First-principles data

Pca2_1 Hf$_{0.5}$Zr$_{0.5}$O$_2$ (001) slab in vacuum (6 cation layers), after uptake of 1 HF on each of the two surfaces of a 26 Å² cell, polar axis [001], Hf and Zr occupying alternate planes, face polarity assigned from the original cut
functional: PBEsol on r²SCAN+rVV10 geometries
remark: not checked against measurements; the film left that phase as it relaxed, and what it became depends on the search; rough, as the bare film leaves this phase
[E(slab + n HF) − E(bare slab) − n E(HF)]/n: -1.969 eV

a free-standing (111) film of 5 cation layers cut from polar orthorhombic (Pca21) HfO2, polar axis c, with 5 H2O taken up on each face per 45 Å² cell
functional: r²SCAN on r²SCAN+rVV10 geometries
remark: the same calculation in r2SCAN+rVV10 missed its lab check; includes the effect of the field from its faces' net charge
[E(slab + n H$_2$O) − E(bare slab) − n E(H$_2$O)]/n: -1.070 eV

Pca2_1 ZrO$_2$ (010) slab in vacuum (2 cation layers), polar axis [001], H$_2$O-covered surfaces (2 H$_2$O/27 Å² each)
functional: one-shot HSE06 on r²SCAN+rVV10 orbitals and geometries
remark: the same calculation in r2SCAN+rVV10 missed its lab check; rough, as the bare film leaves this phase
[E(slab + n H$_2$O) − E(bare slab) − n E(H$_2$O)]/n: -0.986 eV